Calculated properties

Crystal & Space group & Case & Method & Remark & Result \\
\hline
TiGeO4 & Cmmm & +0.75% uniaxial strain along [001] & DFT (PBEsol) & - & energy relative to the unstrained cell 0.652 meV/atom; uniaxial stress, positive in tension 3.024 GPa \\
In$_{2}$Ga$_{4}$AlP$_{7}$ & Imm2 & uniaxial strain ε = +1% along [100] & GFN1-xTB (tight binding) & - & energy relative to the unstrained cell 0.648 meV/atom; uniaxial stress, positive in tension 0.900 GPa \\
AlBiO$_{3}$ & C2/m & (001) biaxial strain, ε = -1% & r2SCAN meta-GGA & - & energy relative to the unstrained cell 1.225 meV/atom; mean in-plane stress, positive in tension -1.583 GPa \\
YCo$_{2}$Ge$_{2}$ & I4/mmm & (001) biaxial strain, ε = +1.5% & MACE-MPA-0 (machine-learned potential) & - & energy relative to the unstrained cell 4.130 meV/atom; mean in-plane stress, positive in tension 2.746 GPa \\
2H-silver aluminate & - & +1.5% (11-20) biaxial strain, out-of-plane dimension fixed & CHGNet 0.3.0 (machine-learned potential) & - & energy relative to the unstrained cell 4.779 meV/atom; mean in-plane stress, positive in tension 4.311 GPa \\
tungsten(VI) oxide & P2$_{1}$/c & sheared by +3.6% between the [001] and [010] axes & HSE06 hybrid DFT & doubtful & energy relative to the unstrained cell 3.486 meV/atom; shear stress 2.148 GPa \\
Ga$_{3}$P$_{2}$As & I-4m2 & (001) biaxial strain, ε = -2% & DFT (PBEsol) & - & energy relative to the unstrained cell 7.747 meV/atom; mean in-plane stress, positive in tension -2.841 GPa \\
Ga$_{2}$AlNP$_{2}$ & P3m1 & (0001) biaxial strain, ε = +1% & r2SCAN meta-GGA & - & energy relative to the unstrained cell 2.272 meV/atom; mean in-plane stress, positive in tension 2.105 GPa \\
delafossite YCuO2 & R-3m & +2% uniaxial strain along [11-20], other dimensions held & r²SCAN+D3(BJ) & - & energy relative to the unstrained cell 3.575 meV/atom; uniaxial stress, positive in tension 3.717 GPa \\
LiSi$_{2}$P$_{3}$ & Imm2 & sheared by +0.75% between the [001] and [100] axes & SCAN+rVV10 & - & energy relative to the unstrained cell 0.255 meV/atom; shear stress 0.427 GPa \\
MgBeSn$_{2}$P$_{2}$As$_{2}$ & P1 & (001) biaxial strain, ε = +2% & PET-OMat-S (machine-learned potential) & - & energy relative to the unstrained cell 5.097 meV/atom; mean in-plane stress, positive in tension 1.637 GPa \\
AuBiS2 & R-3m & +1.5% biaxial strain in the (0001) plane, other dimensions held & N12 & - & energy relative to the unstrained cell 2.799 meV/atom; mean in-plane stress, positive in tension 1.224 GPa \\
Ti2Ge5C7 & R3m & +2.4% biaxial strain in the (0001) plane & r²SCAN+D3(BJ)-ATM & - & energy relative to the unstrained cell 17.88 meV/atom; mean in-plane stress, positive in tension 9.343 GPa \\
MgCd$_{2}$S$_{2}$Se & I-4m2 & (001) biaxial strain, ε = +2.4% & r2SCAN meta-GGA & - & energy relative to the unstrained cell 3.800 meV/atom; mean in-plane stress, positive in tension 1.006 GPa \\
Cr$_{3}$N$_{2}$ & R-3m & -2.4% strain along [1-100], no Poisson relaxation & MACE-MPA-0 (machine-learned potential) & - & energy relative to the unstrained cell 6.293 meV/atom; uniaxial stress, positive in tension -10.02 GPa \\
Ba$_{6}$Se$_{3}$TeS$_{2}$ & C2/m & (001) biaxial strain, ε = -1% & PET-OMat-S (machine-learned potential) & - & energy relative to the unstrained cell 1.757 meV/atom; mean in-plane stress, positive in tension -0.760 GPa \\